(2×1)-reconstructed Si(100) carrying one H on every dimer atom, etch step (*Ge)2(*GeH)SiH + HCl(g) → (*Ge)(*GeH)SiHCl + *GeH (HCl breaking the Si-Ge back bond; Ge in place of three of the site's Si neighbours), 1.18 nm² supercell by transition-state theory on ωB97M-V//r²SCAN+rVV10 (remark: r2SCAN+rVV10 missed its lab check on barriers; a lower path may exist; other bonds change too) -> log10 of the rate in s⁻¹ at which a free site reacts over the barrier with the gas at 1 Torr, 25 °C -18.1, log10 of the rate in s⁻¹ at which a free site reacts over the barrier with the gas at 1 Torr, 250 °C -9.1, log10 of the rate in s⁻¹ at which a free site reacts over the barrier with the gas at 1 Torr, 600 °C -4.2, log10(k/s⁻¹) from the adsorbed state at 25 °C -11.8, log10(k/s⁻¹) from the adsorbed state at 250 °C -1.8